First-principles data

Yb2ScTaO6 [P21/c] by DFT (r2SCAN) → volume 12.2 Å³ per atom
NaNb8C6As4 [P2/m] by DFT (r2SCAN) → volume 15.2 Å³ per atom